Computed values

formula; space group; case; method; result
HgInAsSe; R3m, #160; fluorine-for-selenium substitution; HSE06; "charge-state transition level (+1/0) referenced to the VBM 0.20 eV; donor ionization energy (+1/0) 0.00 eV"
Mg3ZnO4; Pm-3m; interstitial H; r2SCAN with HSE06 band edges; "unpaired-electron count n_unp at a net charge of +1 0.00; unpaired-electron count n_unp at a net charge of 0 1; unpaired-electron count n_unp at a net charge of -1 0.00"
LaNiC2(111) slab; Amm2, #38; Ni termination above La; r²SCAN; electron work function 2.58 eV
La2FeCoSi2(001) slab; P-4m2, #115; La termination above Si; r²SCAN; mean tensile surface stress (τ11 + τ22)/2 0.8 N/m